Computed values

| formula | system | method | remark | result |
|---|---|---|---|---|
| amorphous phase of MgSiO3 | one H2O molecule, at one cell's bottleneck, in a ring of 1 Mg, 4 Si and 5 O atoms, centred 1.8 Å from the nearest atom of the undisturbed glass, closest contact H to O 1.57 Å, at the transition state | r2SCAN+rVV10 | a learned potential made the glass; bonds of the glass change; for the intact gas, which may also react with the glass; a lower path may be missing | harmonic wavenumber of the guest with the glass held still (7th highest mode) 490 cm-1; harmonic wavenumber of the guest with the glass held still (8th highest mode) 420 cm-1 |
| amorphous phase of Nb2O5 | one Kr atom, most favorable site in one cell, center to nearest glass atom 2.92 Å before insertion, shortest contact after insertion 3.17 Å for Kr–O, no thermal motion | r2SCAN+rVV10 | a learned potential made the glass; bonds of the glass change | harmonic wavenumber of the guest with the glass held still (highest mode) 80 cm-1; harmonic wavenumber of the guest with the glass held still (2nd highest mode) 60 cm-1; harmonic wavenumber of the guest with the glass held still (3rd highest mode) 50 cm-1 |
| amorphous phase of HfAl2O5 | one Ne atom, most favorable site in one cell, center to nearest glass atom 2.43 Å before insertion, shortest contact after insertion 2.54 Å for Ne–O, no thermal motion | r2SCAN+rVV10 | a learned potential made the glass | harmonic wavenumber of the guest with the glass held still (highest mode) 220 cm-1; harmonic wavenumber of the guest with the glass held still (2nd highest mode) 190 cm-1; harmonic wavenumber of the guest with the glass held still (3rd highest mode) 70 cm-1 |
| amorphous phase of TiO2 | one N2 molecule, most favorable site in one cell, center to nearest glass atom 2.07 Å before insertion, shortest contact after insertion 2.43 Å for N–Ti, no thermal motion | r2SCAN+rVV10 | a learned potential made the glass | harmonic wavenumber of the guest with the glass held still (highest mode) 2470 cm-1; harmonic wavenumber of the guest with the glass held still (2nd highest mode) 330 cm-1; harmonic wavenumber of the guest with the glass held still (3rd highest mode) 260 cm-1; harmonic wavenumber of the guest with the glass held still (4th highest mode) 250 cm-1; harmonic wavenumber of the guest with the glass held still (5th highest mode) 200 cm-1; harmonic wavenumber of the guest with the glass held still (6th highest mode) 160 cm-1 |
| amorphous phase of TiSi2O6 | one CO molecule, most favorable site in one cell, center to nearest glass atom 3.06 Å before insertion, shortest contact after insertion 2.88 Å for C–O, no thermal motion | r2SCAN+rVV10 | a learned potential made the glass | harmonic wavenumber of the guest with the glass held still (highest mode) 2170 cm-1; harmonic wavenumber of the guest with the glass held still (2nd highest mode) 200 cm-1; harmonic wavenumber of the guest with the glass held still (3rd highest mode) 110 cm-1; harmonic wavenumber of the guest with the glass held still (4th highest mode) 110 cm-1; harmonic wavenumber of the guest with the glass held still (5th highest mode) 70 cm-1; harmonic wavenumber of the guest with the glass held still (6th highest mode) 40 cm-1 |
| borosilicate glass with four B to 15 Si (modelled as Si30B8O72) | one H2O molecule, at one cell's bottleneck, centred 2.09 Å from the nearest atom of the undisturbed glass, closest contact H to O 1.78 Å, at the transition state | r2SCAN+rVV10 | the glass is a bond-switching model; what the saddle joins is unconfirmed; the barrier is only a lower bound for its path; a lower path may be missing | harmonic wavenumber of the guest with the glass held still (highest mode) 3660 cm-1; harmonic wavenumber of the guest with the glass held still (2nd highest mode) 3470 cm-1; harmonic wavenumber of the guest with the glass held still (3rd highest mode) 1610 cm-1; harmonic wavenumber of the guest with the glass held still (4th highest mode) 850 cm-1; harmonic wavenumber of the guest with the glass held still (5th highest mode) 690 cm-1; harmonic wavenumber of the guest with the glass held still (6th highest mode) 500 cm-1 |
| hydrogenated amorphous silicon, with 10% H (modelled as H12Si108) | one H2 molecule, at one cell's bottleneck, in a ring of 13 Si atoms, centred 1.4 Å from the nearest atom of the undisturbed glass, closest contact H to H 1.62 Å, at the transition state | r2SCAN+rVV10 | a learned potential made the glass; for the intact gas, which may also react with the glass | harmonic wavenumber of the guest with the glass held still (highest mode) 4300 cm-1; harmonic wavenumber of the guest with the glass held still (2nd highest mode) 770 cm-1; harmonic wavenumber of the guest with the glass held still (3rd highest mode) 470 cm-1; harmonic wavenumber of the guest with the glass held still (4th highest mode) 250 cm-1 |
| amorphous phase of GeS2 | one HCl molecule, most favorable site in one cell, center to nearest glass atom 3.38 Å before insertion, shortest contact after insertion 2.23 Å for H–S, no thermal motion | r2SCAN+rVV10 | a learned potential made the glass; for the intact gas, which may also react with the glass | harmonic wavenumber of the guest with the glass held still (highest mode) 2480 cm-1; harmonic wavenumber of the guest with the glass held still (2nd highest mode) 500 cm-1; harmonic wavenumber of the guest with the glass held still (3rd highest mode) 380 cm-1; harmonic wavenumber of the guest with the glass held still (4th highest mode) 120 cm-1; harmonic wavenumber of the guest with the glass held still (5th highest mode) 70 cm-1; harmonic wavenumber of the guest with the glass held still (6th highest mode) 40 cm-1 |
| Si44O66 model of amorphous SiOₓ with x = 1.5 | one NH3 molecule, at one cell's bottleneck, in a ring of 7 Si and 5 O atoms, centred 1.57 Å from the nearest atom of the undisturbed glass, closest contact H to O 1.80 Å, at the transition state | r2SCAN+rVV10 | the glass is a bond-switching model; for the intact gas, which may also react with the glass; a lower path may be missing | harmonic wavenumber of the guest with the glass held still (7th highest mode) 890 cm-1; harmonic wavenumber of the guest with the glass held still (8th highest mode) 750 cm-1; harmonic wavenumber of the guest with the glass held still (9th highest mode) 510 cm-1; harmonic wavenumber of the guest with the glass held still (10th highest mode) 390 cm-1; harmonic wavenumber of the guest with the glass held still (11th highest mode) 230 cm-1 |